DFT results

Compound, System, Theory, Remark, ⁷¹Ga NMR quadrupolar coupling parameter C_Q [MHz]
amorphous Ga-Zn mixed oxide with a molar Ga-to-Zn ratio of 1:1, "Ga atom (bonded to 4 O; 3.17 Å from the defect) at an O vacancy (charge +2; the missing O was bonded to 1 Ga and 2 Zn; nearest metals Ga at 1.8 Å, Zn at 2.1 Å, Zn at 2.2 Å, Ga at 3.2 Å and Zn at 3.5 Å)", HSE06 on r2SCAN geometries, such values missed their lab check; a learned potential made the glass, 32.3